Calculated properties

Crystal	Space group	Functional	Sr quadrupolar coupling constant C$_{Q}$ (absolute value) [MHz]	Highest Sr NQR frequency [MHz]	Principal EFG component V$_{zz}$ at the Rh site [×10²¹ V/m²]	Rh-site field-gradient asymmetry parameter
SrLa$_{2}$RhO$_{6}$	P2$_{1}$/c	r²SCAN	26.0	4.11	-17.5	0.26